Simulation summary

Within r²SCAN, orthorhombic La2InO (lanthanum indium oxide) in Cmcm (remark: the magnetic order is undecided) is found to have a largest atomic moment of 0.04 μB, a magnetisation of 0.04 T and a size of the spin polarisation at Fermi level of 23 %.

Within r2SCAN+U, monoclinic Rb2CrO3 (rubidium chromium oxide) in P21/m is found to have a largest atomic moment of 1.42 μB, a magnetisation of 0.00 T and a lead of parallel spins over the best other order of -34 meV per magnetic atom.

Within r²SCAN, Na5Ca2 in R-3m (remark: the magnetic order is undecided) is found to have a largest atomic moment of 0.06 μB, a magnetisation of 0.01 T and a size of the spin polarisation at Fermi level of 7 %.

Within r²SCAN, tetragonal intermetallic FeNi15Zn4 in P4/mmm is found to have a largest atomic moment of 3.14 μB, a magnetisation of 0.57 T, a size of the spin polarisation at Fermi level of 48 % and a lead of parallel spins over the best other order of 7 meV per magnetic atom.

rhombohedral Ba2As (barium arsenide) in R-3m was studied in r2SCAN+rVV10 (remark: the magnetic order is undecided), where its largest atomic moment equals 0.05 μB, its magnetisation equals 0.07 T and its size of the spin polarisation at Fermi level equals 45 %.

Within r²SCAN, orthorhombic Ce4C2Cl5 in Immm (remark: the magnetic order is undecided) is found to have a largest atomic moment of 0.98 μB, a magnetisation of 0.02 T, a size of the spin polarisation at Fermi level of 29 % and a lead of parallel spins over the best other order of -4 meV per magnetic atom.

rhombohedral Ce6GaS12 (cerium gallium sulfide) in R-3 was studied in r2SCAN+rVV10 (remark: the magnetic order is undecided), where its largest atomic moment equals 0.56 μB, its magnetisation equals 0.08 T, its size of the spin polarisation at Fermi level equals 100 % and its lead of parallel spins over the best other order equals 2 meV per magnetic atom.

triclinic NiV2O6 was studied in r2SCAN+U+rVV10 (remark: the magnetic order is undecided), where its largest atomic moment equals 1.66 μB, its magnetisation equals 0.24 T and its lead of parallel spins over the best other order equals -1 meV per magnetic atom.